Computed values

| Formula | Space group | System | Theory | Remark | Result |
|---|---|---|---|---|---|
| Al | #225 | platinum atoms randomly occupying aluminum lattice sites, 12.0 per 100 lattice sites | r²SCAN on PBEsol geometries | - | approx. Al share of PDOS(EF) 60 %; approx. Pt share of PDOS(EF) 40 % |
| RhSi (rhodium silicide) | #62 | nitrogen atoms randomly occupying rhodium lattice sites, 6.0 per 100 lattice sites, or 12% of the Rh sites | r²SCAN on PBEsol geometries | many defects may have changed form on relaxing | approx. Si share of PDOS(EF) 12 %; approx. Rh share of PDOS(EF) 86 %; approx. N share of PDOS(EF) 2 % |
| non-crystalline Ru30Si45O25 | - | melt-quenched | r²SCAN on PBEsol geometries | its elements have begun to separate, so it may depend on the cell's size; a learned potential made the glass | Ru share of the Fermi-level PDOS (approx.) 90 %; Si share of the Fermi-level PDOS (approx.) 8 %; O share of the Fermi-level PDOS (approx.) 2 % |
| non-crystalline PtAl2 | - | melt-quenched | r²SCAN on PBEsol geometries | a learned potential made the glass | Pt share of the Fermi-level PDOS (approx.) 71 %; Al share of the Fermi-level PDOS (approx.) 29 % |